Formula, System, Functional, Remark, Vibrational frequency in the harmonic approximation [cm-1], ω_harm (D in place of H) [cm-1]
α-cristobalite SiO2(101) with 4.9 single silanols per nm², "band of the rock of CH3 bonded to Si (mixed with the antisymmetric Si-C stretch of CH3 bonded to Si; the 3rd highest in wavenumber of 3 such; one mode per cell) at the reacting site before the step O-SiMe3* + BCl3 → O-BCl2* + SiMe3Cl (earlier: SiMe3(NMe2) binds at O-H and loses NMe2 as HNMe2), 1.6 nm² cell", r²SCAN+rVV10, such values missed their lab check in r2SCAN+rVV10, 694, 558